[DFT-HSE06] monoclinic hafnia [P21/c], Sn dopant on a Hf site paired with a Nb dopant on a Hf site, charge -2, spin 1/2, about C1 symmetry, nucleus: Hf with 7 O at 2.06 to 2.26 Å, 3.42 Å from the atom with the most spin (remark: hardly checked against measurements for such a metal; the isotropic part lacks core polarization): Hf-177 isotropic HFCC = 6.94 MHz, ¹⁷⁷Hf anisotropic hyperfine parameter b (A∥ = a + 2b) = 0.16 MHz